DFT results

Task: estimate the r²SCAN+rVV10 result for ZrCp(NMe2)3 adsorbed on Si(111), with one CH3 on each top Si atom (intact molecule, surface coverage 0.87 nm^-2).
Answer: nearest nonbonded approach of adsorbate H to surface H 2.27 Å, largest change in Zr-C bond length on adsorption -0.053 Å and largest change in Zr-N bond length on adsorption 0.027 Å

Task: estimate the r²SCAN+rVV10 result for Nb(NtBu)(NEt2)3 adsorbed on hydroxylated α-Al2O3(0001), with 15.3 bridging OH per nm² (intact molecule, surface coverage 0.73 nm^-2).
Answer: nearest nonbonded approach of adsorbate H to surface H 1.93 Å, largest change in Nb-N bond length on adsorption 0.034 Å and largest change in C-N bond length on adsorption 0.013 Å

Task: estimate the r²SCAN+rVV10 result for SiHMe3 adsorbed on α-cristobalite SiO2(101) with 4.9 single silanols per nm² (intact molecule, surface coverage 0.61 nm^-2).
Answer: nearest nonbonded approach of adsorbate H to surface H 1.71 Å and largest change in Si-H bond length on adsorption 0.016 Å

Q: What does r²SCAN+rVV10 give for SiMe3(NEt2) adsorbed on TiN(111), with a full layer of NH in the places of the next N (intact molecule, surface coverage 1.08 nm^-2) (remark: an idealized termination)?
A: The nearest nonbonded approach of adsorbate H to surface H is 2.03 Å.